formula  system  functional  remark  log10(r_net / s⁻¹) per site at 150 °C, competing reactions neglected  log10(r_net / s⁻¹) per site at 250 °C, competing reactions neglected  log10(r_net / s⁻¹) per site at 350 °C, competing reactions neglected
amorphous SiO2 with 4.1 OH per nm²  reaction O-H* + Ru(tmm)(CO)3 → O-Ru(CO)3(tmm·H)* (Ru(tmm)(CO)3 = tricarbonyl(trimethylenemethane)ruthenium) at a full inhibitor layer of trimethoxy(propyl)silane (bound by Si(nPr)(OMe)3 + H* → SiC5H13O2* + CH4O; 2.8 per nm²), 1.45 nm² cell, gas at 10 Pa  transition-state theory on ωB97M-V//r²SCAN+rVV10  not checked against measurements; an upper limit; from a constrained structure, not a true saddle; one patch of a glass that a learned potential made; the final products' energy is unknown; the slab has a lower form; the true top may be higher; with estimated vibrations  -20.6  -17.0  -14.5